Calculated properties

At the PBE level, AlInB4N6 (Cm) (remark: doubtful: the cell and its end members may not have kept one structure) shows a mixing enthalpy with respect to Cm AlB₂N₃ and Cm InB₂N₃ of 17.05 meV atom⁻¹.